Computed values

When a Ga atom (bonded to 4 O; 3.69 Å from the defect) at an O vacancy (charge +2; the missing O was bonded to 2 Ga and 1 Zn; nearest metals Ga at 1.8 Å, Zn at 2.0 Å, Ga at 2.1 Å, Ga at 3.3 Å and Ga at 3.7 Å) in low-density a-InGaZnO4 (ρ = 5.53 g/cm³) is calculated with LAK on r2SCAN geometries (remark: such values missed their lab check; a learned potential made the glass), the C_Q (e²qQ/h) of ⁷¹Ga is 26.1 MHz.